1. Li2CdSiSeS2Te (P1): r2SCAN (remark: doubtful: it includes the strain energy of another functional's geometry) energy relative to the composition-weighted average of Li2CdSiSe3Te and Li2CdSiS3Te in their Cm forms -2.079 meV per atom